First-principles data

| formula | space group | functional | result |
|---|---|---|---|
| K3ThU2O9 | P3m1 | r²SCAN+U | average Bader volume of K 19.0 Å^3; average Bader volume of Th 18.0 Å^3; average Bader volume of U 14.8 Å^3; average Bader volume of O 16.1 Å^3 |
| AsPO5 | No. 19 | r2SCAN meta-GGA | K/μ 1.57; P-wave velocity V_P 7.52 km s⁻¹; transverse speed of sound 4.42 km s⁻¹; average elastic wave velocity v_m 4.89 km s⁻¹; θ_D 650 K; minimum lattice thermal conductivity κ_min 1.8 W/mK |
| KBe2P3O10 | No. 15 | r2SCAN meta-GGA | electron effective mass in a direction tilted 2 degrees from the a axis 0.53 mₑ; electron effective mass along [010] 0.57 mₑ; m_e* at 2° from the ab-plane normal 0.59 mₑ |
| BaAl2Sn2 | No. 62 | r2SCAN meta-GGA | V/N 29.1 Å³ per atom |